Calculated properties

Calculations on Fe_N in niobium nitride (NbN) in P-6m2 with RPBE on r2SCAN geometries (remark: not checked against measurements) yield a solution energy of Fe relative to bulk Fe and N2 of 7.57 eV.
With rev-vdW-DF2, we obtain for the band of the umbrella of CH3 bonded to Si (one mode per cell) at the reacting site after the step SiMe3(NMe2) → SiMe3* + NMe2* on bare (110)-oriented W (in-plane cell area of 1.1 nm²) (remark: not checked against measurements; the product may have lower forms) an infrared band strength per cell for out-of-plane polarisation of 0.8 km/mol.
Calculations on CO(ads) on C-precovered Rh(211) with an C areal density of 5.6 × 10^14 cm⁻² (in-plane cell area 1.07 nm²) with optB88-vdW//rev-vdW-DF2 (remark: the same calculation in rev-vdW-DF2 missed its lab check on clean surfaces; the surface itself rearranges; the layer has a lower arrangement that the search missed) yield an adsorption energy E_ads (negative = bound) of -2.10 eV and an adsorption energy relative to that on the clean surface (positive = destabilized) of 0.01 eV.
Calculations on the La_Hf-La_Hf associate in monoclinic hafnium oxide in P21/c (charge -1, spin 1/2, about C1 symmetry, nucleus: O with 3 Hf at 2.06 to 2.13 Å, 2.51 Å from the atom with the most spin) with PBEsol on HSE06 geometries (remark: this charge is never the stable one; the sign means little, as η is near 1) yield an oxygen-17 quadrupole coupling constant (QCC) of -1.52 MHz.
With HSE06, we obtain for In_S in free-standing monolayer 1T-HfS2 (remark: a shallow level, mostly set by the cell's size; depends on the cell's size; such values missed their lab check) a trap level E_t − E_v (0/+) of 1.93 eV, a trap depth E_c − E_t (0/+) of 0.25 eV and a CTL (+1/0) w.r.t. vacuum of -5.12 eV.
With a mean-field microkinetic model on rev-vdW-DF2 (worse than guessing on published processes), we obtain for thermal ALD of Ru on Ru(10-11) using Ru(Me-amd)2(CO)2 and B2H6 (doses: 10 Pa for 2 s then 100 Pa for 10 s, with 5 s purges, Me-amd: N,N'-dimethylacetamidinate) (remark: this model missed its lab check; the precursor already loosens a ligand as it lands; the model has no sink for the precursor's carbon, so any that stays limits growth; no growth of Ru, with solid BN favoured; that may be false, as this functional puts deposition too far uphill) a net Ru loading per cycle at T = 100 °C of 0.0086 atoms/nm².
Calculations on a single Rh adatom on two layers of pseudomorphic Rh on Cu(111) with transition-state theory on r2SCAN+rVV10 (remark: not checked against measurements; a lower route may have been missed; the adatom is partly embedded, or the surface buckles under it; probably depends on the cell's size; the slab's magnetism may be an artefact; the added element's arrangement is assumed; the prefactor is assumed, and may be tenfold off) yield a hopping rate per path in the easiest direction at 25 °C of 5.7e+08 s⁻¹, a hopping rate per path in the easiest direction at 100 °C of 4.6e+09 s⁻¹, a hopping rate per path in the easiest direction at 250 °C of 5.4e+10 s⁻¹ and a hopping rate per path in the easiest direction at 400 °C of 2.3e+11 s⁻¹.
Calculations on the S_Ge-O_i associate in diamond-cubic germanium in Fd-3m (ground-state configuration in each charge state) with r²SCAN yield an algebraically smallest eigenvalue of P_ij, the elastic dipole tensor, in the 0 charge state (positive if the crystal expands) of -1.2 eV, a P_2 (q = 0), elastic dipole tensor eigenvalue with P_1 ≤ P_2 ≤ P_3 (positive for expansion) of 6.8 eV and a maximum eigenvalue of the elastic dipole tensor P_ij for q = 0 (positive = expansive) of 16.3 eV.